DFT results

KCoO2 in I-42d | r2SCAN | average spin moment per Co atom including induced moments 3.44 μB
Ag2NiVS4 in P-42m | HSE06 | calculated electronic band gap 1.64 eV
BaHfS3 in P4/mbm | r2SCAN | average Bader volume of Ba 26.7 Å³ | average Bader volume of Hf 12.1 Å³ | average Bader volume of S 28.2 Å³
Pd2Pt5Al in I4/mmm | r2SCAN | interband contribution to ε_2 at 3 eV 12 | interband contribution to ε_2 at 5 eV 5.0
YScAgAu in P4mm | r2SCAN | width of the hyperbolic region 0.00 eV | average interband ε₂ between 800 and 2500 nm 30
Y3Rh8Zn in R3m | r2SCAN | DOS(E_F) 0.66 per eV per atom
BaTaSbS6 in P312 | r2SCAN+rVV10 shifted to the HSE06 gap | refractive index in the long-wavelength limit 2.80 | electronic dielectric constant 7.83 | refractive index n (λ = 589 nm) 3.17 | double refraction at long wavelengths 0.341 | birefringence (λ = 589 nm) 0.371 | absorption threshold for vertical transitions at α = 1 μm⁻¹ 1.09 eV
SrInGa2 in Pnma | r2SCAN | d_NN(Ga–Ga) 2.51 angstrom | shortest In–Ga distance 2.74 angstrom | shortest Sr–Ga distance 3.32 angstrom
ZrNi2Rh in P4/mmm | r2SCAN | DOS(E_F) 0.64 per eV per atom
SrPt2P2 in P4/nmm | r2SCAN | CIE L* 74 | colour parameter a* 2 | b* 12 | chroma in the CIE L*a*b* colour space 12
Sr2Pt4Sn3Bi in P-4m2 | r2SCAN | optical reflectivity R at 450 nm 45 % | optical reflectivity R at 550 nm 59 % | optical reflectivity R at 633 nm 64 % | optical reflectivity R at 650 nm 64 %
La8GaGe5 in I-4 | r2SCAN | product of resistivity and electron mean free path along the least favourable axis 59.7 ×10⁻¹⁶ Ω m² | spin polarization of the current -16 %
Ba2Au3Ga in Pmm2 | r2SCAN | plasma frequency ω_p 3.77 eV | rms band velocity at the Fermi level 5.34 ×10⁵ m/s | ρ_0λ product 20.0 ×10⁻¹⁶ Ω m² | minimum plasma frequency 3.25 eV | ω_p,max 4.29 eV | ρ_0λ along the best axis 16.1 ×10⁻¹⁶ Ω m²
ZrTi2Fe3 in P4/mmm | r2SCAN | shortest Ti–Fe distance 2.60 angstrom | shortest Zr–Fe distance 2.77 angstrom
Ru4Ga3B2 in P4/mmm | r2SCAN | real part of the dielectric function at 633 nm 4.7 | optical dielectric constant (imaginary part, 633 nm) 16
WFe2B4 in Immm | r2SCAN | W-site V_zz 12.5 ×10²¹ V/m² | tungsten electric field gradient (EFG) asymmetry parameter 0.27 | Fe-site V_zz -4.47 ×10²¹ V/m² | iron electric field gradient (EFG) asymmetry parameter 0.83